Computed values

According to HISS, a (110)-oriented surface of monoclinic Sc4GeO8 (C2/m) (film thickness 8.9 Å) has a calculated band gap Eg of 5.65 eV.
At the DFT-r2SCAN level, trigonal Cu2NaKTe2 (P-3m1) shows a calculated band gap Eg of 1.09 eV.